DFT results

We ran LDA on Cu4ICl3 (P-43m, #215) (-3% isotropic strain within the (111) plane) and found that its calculated smallest direct gap is 0.350 eV.
When FeAsS (P21/c) is calculated with PBE, the calculated smallest direct gap is 0.912 eV. Experimentally, it has a band gap of 0.78 eV.